First-principles data

DFT (PBEsol) gives the (110) surface of GaIr₂Ti₈ (C2/m) (8.2 Å thick layer) a work function of 3.5 eV.
DFT (PBEsol) gives the (100) surface of Ni₂CoMoSi₅ (I-4m2) (3.8 Å thick layer) a work function of 4.6 eV.
SevenNet-0 (machine-learned potential) gives the (100) surface of PdMgSrSi₂ (I-4m2) (8.5 Å thick layer) a surface energy of 0.7 J/m2.
hybrid DFT (HSE06) gives the (111) surface of Cs2PoI6 (Fm-3m) (6.8 Å film) a calculated smallest direct gap of 2.875 eV.
OFR2 gives the Zn(Al) defect in AlCoMn₂ (F-43m) (Zn doping level: 25%) a calculated gap between filled and empty levels of 0.000 eV.
DFT (PBEsol) gives the (110) surface of Ti4Rh5Al (P4/mmm) (4.1 Å film) a surface energy of 2.2 J/m2.
N12 gives 2H-VSe2 (P63/mmc) a largest spin moment on one atom of 0.694 μB.
vdW-DF2 gives the (10-10) surface of Li3LaAs2 (P-3m1) (7.5 Å film) an electron affinity of 3.6 eV.
DFT (r2SCAN) predicts that the Bi(Nb) defect in NbCa₅N₄F₂ (Amm2) (1 out of 4) has a lattice constant a of 6.977 Å, a lattice constant b of 9.736 Å, a lattice constant c of 5.816 Å, a mean distance from the doped site to its 4 nearest neighbours of 2.357 Å and a change in volume per atom of 1.682 %.
hybrid DFT (HSE06) gives the (100) surface of Al₄InP₂As₃ (Imm2) (6.0 Å thick layer) a calculated band gap of 0.7 eV.
rVV10 predicts that the Bi(Se) defect (site 3 of 3) in MoW₃Se₃Te₅ (Cm) (1 out of 6) (remark: doubtful: the moment doesn't fit the electron count, so bands are partly filled on this k-mesh) has a net spin moment of the cell of 0.501 μB and a largest spin moment on one atom of 0.122 μB.
SOGGA predicts that a (11-20)-oriented film of Sn₂Zn₂LaMg₂ (approximately 9 Å thick, indexed in the unit cell of the ordered structure) has a density of states within about 0.2 eV of the Fermi level of 0.416 states/eV per atom.
DFT (r2SCAN) predicts that the Ru(Cd) defect in wurtz-stannite CdCu₂SiSe₄ (1 out of 4) has a calculated widest gap near the Fermi level of 0.263 eV and a calculated gap between filled and empty levels of 0.263 eV.
DFT (r2SCAN) predicts that the (10-10) surface of Co₄WTa (P6₃mc) (4.0 Å thick layer) has a surface energy of 2.7 J/m2.
DFT (r2SCAN) gives a neutral Sn vacancy in Cd2Sn2PSb3 (C2) (32-atom cell) a calculated widest gap near the Fermi level of 0.264 eV and a calculated gap between filled and empty levels of 0.264 eV.
DFT (r2SCAN) gives Cu substituting for Hg (site 3 of 5) in CdHg5Te6 (P1) (1 in 10) a lattice constant a of 4.579 Å, a lattice constant b of 7.963 Å, a lattice constant c of 12.20 Å, a mean distance from the doped site to its 4 nearest neighbours of 2.595 Å and a change in volume per atom of -3.378 %.
DFT (PBEsol) predicts that the V(Pt)× defect in Al₄PtSi (P4/mmm) (24-site supercell) has a density of states within about 0.4 eV of the Fermi level of 0.363 states/eV per atom.
Experimentally, V2O5 (Pmmn) has a = 11.52 Å (oP14, on the paper's own axes). DFT (r2SCAN) predicts that alpha-V₂O₅ (Pmmn) has a lattice constant a of 3.549 Å and a lattice constant b of 11.59 Å.
hybrid DFT (HSE06) predicts that the Mg(Zn)× defect (site 1 of 4) in Zn₄CdMg₂O₇ (R3m) (42-site supercell) has a mean outward shift of the defect site's first shell of neighbours of -0.010 Å and a largest shift of a host atom of 0.013 Å.
DFT (r2SCAN) predicts that the Ru(Fe) defect (next to 5 Co and 3 Fe) in Co₃Fe₅ (R-3m) (1 out of 20) has a substitution energy of 0.6 eV.
DFT-LDA predicts that Zn₃CdMg₂S₆ (P31m) has a hole mass (harmonic mean over directions) of 0.490 m_e.
optB88-vdW predicts that the (010) surface of Sc6Au5Ga (Cmmm) (7.1 Å film) (remark: doubtful: it includes the strain energy of another functional's geometry) has a surface energy of 1.4 J/m2.
hybrid DFT (HSE06) gives AlWMoTa (I4/mmm) a calculated band gap of 0.0 eV.
DFT (PBEsol) predicts that the Cd(Mg) defect (14-fold site) in AlAg₄Mg₃ (I4/mmm) (1 out of 15) has a substitution energy of 0.3 eV.
r²SCAN+SOC gives the (10-10) surface of CuScGe (P-62m) (11.1 Å thick layer) a density of states within about 0.2 eV of the Fermi level of 0.271 states/eV per atom.
HISS+SOC predicts that Mg2Zn3Se2Te3 (R3m) has a calculated smallest direct gap of 1.617 eV and a hole mass (harmonic mean over directions) of 0.302 m_e.
v2-sregTM gives Al₃Ti (I4/mmm) a density of states within about 0.4 eV of the Fermi level of 0.378 states/eV per atom.
hybrid DFT (HSE06) predicts that AlGaPt₂Zr₂ (P-6m2) has a density of states within about 0.4 eV of the Fermi level of 0.536 states/eV per atom.
DFT (r2SCAN) predicts that the V(Se)× defect (site 1 of 2) in Sn₅GeSe₆ (C2/m) (36-site supercell) (remark: doubtful: the cell's symmetry or starting geometry may have kept it from a lower structure) has a mean outward shift of the defect site's first shell of neighbours of -0.300 Å and a largest shift of a host atom of 1.602 Å.
DFT (PBEsol) predicts that the In(Ge) defect in Ag₂GeS₃ (Cmc2₁) (1 out of 6) has a substitution energy of 0.0 eV.
DFT (PBEsol) gives the Au(Pd) defect (site 2 of 2) in AlPd₂ (Pnma) (1 out of 16) a density of states within about 0.4 eV of the Fermi level of 0.345 states/eV per atom.
DFT (r2SCAN) predicts that the As(Te) defect in stannite HgCu₂SiTe₄ (1 out of 16) has a lattice constant a of 6.104 Å, a lattice constant c of 11.84 Å, a mean distance from the doped site to its 4 nearest neighbours of 2.413 Å and a change in volume per atom of -1.581 %.